Task: estimate the rev-vdW-DF2 result for InGaSe2 (P3m1, no. 156).
Answer: formation energy -0.50 eV per atom

Q: What does DFT (PBEsol) give for LiNaIn2Se4 (I-4, no. 82)?
A: The formation energy is -0.79 eV per atom.